DFT results

We ran GFN1-xTB (tight binding) on monoclinic Ru3PbO8 (C2/m, No. 12) (-1% uniaxial strain parallel to [001]) and found that its energy relative to the unstrained cell is 0.548 meV/atom and its uniaxial stress, positive in tension is -0.807 GPa.